DFT results

| Crystal | Symmetry | Case | Functional | Result |
|---|---|---|---|---|
| BaTiO₃ | C2/c, No. 15 | at T = 300 K | DFT-r2SCAN | κ-weighted median phonon group velocity for transport along the most conductive direction 2.0 km/s; κ-weighted median phonon lifetime for transport along the most conductive direction 1.7 ps |
| Ti(PO₄)F | C2/c, No. 15 | at T = 300 K | DFT-r2SCAN | median group speed of heat-carrying modes in the direction of poorest heat conduction 2.0 km/s; median lifetime of the phonons responsible for heat conduction along the hardest heat-flow direction 4.5 ps |